Computed values

compound; space group; case; theory; change in volume [%]
ZnSnO2; P4mm; at 1.5 GPa; r²SCAN+rVV10; -5.502
SnZrWSe6; P3m1; at 2 GPa; rev-vdW-DF2; -5.229
ordered Mg0.5Cd0.5Te; P3m1; at 8 GPa; DFT-PBEsol; -13.82
ZrBaO2Se; P4/mmm; at 2.5 GPa; DFT-PBEsol; -2.278
CdPbSeTe; R3m; at 6 GPa; DFT-r2SCAN; -8.686
Nb2ScKO6; P4/mmm; at 20 GPa; DFT-PBE; -8.721
palladosilicide (Pd2Si); -; at 5 GPa; DFT-PBEsol; -2.322
AlZr4N3; P63/mmc; at 7.5 GPa; DFT-PBEsol; -3.551
wurtzite AlP; P63mc; at 3 GPa; DFT-PBEsol; -3.179
Pd2Ge; P63/mmc; at 3 GPa; DFT-PBE; -1.941
SiC; R3m; at 3 GPa; DFT-PBEsol; -1.814
BiLi2SbO6; P4/m; at 9 GPa; DFT-PBE; -6.379
InCdScO4; R3m; at 5 GPa; DFT-PBEsol; -3.129
Al2GaBN4; P3m1; at 12 GPa; DFT-PBEsol; -4.868
In2CuPS2; I-4m2; at 4.5 GPa; DFT-PBEsol; -5.396
NbLiO2; P63/mmc; at 1.5 GPa; DFT-r2SCAN; -0.932